Calculated properties

With r2SCAN ΔSCF on r2SCAN+rVV10 geometries, we obtain for a surface Cu atom (bonded to O; 2.8 Å below the adsorbate-free surface's top heavy atom) beside reacted Si2Cl6 (split into Cl4Si2 (on Cu and O) and 2 × Cl (on Cu)) on clean (111)-oriented Cu₂O surface (coverage 0.81 per nm²) (remark: its lab check passed, but had no case like this; another termination may be more stable; the surface is metastable, as it has a lower form; other products may be lower; less sure, as electrons probably drifted into a level that the hole pulls down; less sure for a transition metal in a compound) a core-level Cu 2p3/2 binding-energy shift (relative to the substrate's own line) of -0.09 eV and a final-state (screening) part of the Cu 2p3/2 shift (relative to the substrate's own line) of 0.16 eV.